DFT results

## V3GaO6 (space group R3), at the lattice parameters of ScV3O6
DFT (LDA) results
calculated energy band gap: 0.0 eV

## Mg2AgGaTe4 (space group I-42m), uniaxial strain ε = +4.5% along [001]
DFT-PBEsol results
frequency of the lowest Γ-point optical mode (negative values denote imaginary frequencies): 39.07 cm^-1